monoclinic HfO2, space group P21/c, doped with erbium (6.25% of cation sites) and containing 1.56% compensating oxygen vacancies, in-plane cell vectors of the polar phase's (111) plane scaled by 0% biaxial strain, own orientation of lowest energy, one special quasi-random Hf30Er2O63 cell by r²SCAN+rVV10 (remark: the monoclinic phase is strongly distorted) → mean Born charge of erbium 3.88 e, mean Born charge of hafnium 5.16 e, mean Born charge of oxygen -2.58 e
monoclinic ZrO2, space group P21/c, doped with erbium (6.25% of cation sites) and containing 1.56% compensating oxygen vacancies, in-plane cell vectors of the polar phase's (001) plane scaled by +2% biaxial strain, own orientation of lowest energy, one special quasi-random Zr30Er2O63 cell by r²SCAN+rVV10 → mean Born charge of erbium 3.89 e, mean Born charge of zirconium 5.26 e, mean Born charge of oxygen -2.63 e